r²SCAN gives CaLaNi₄ in F4̄3m, cubic a volume of 15.6 Å³ per atom.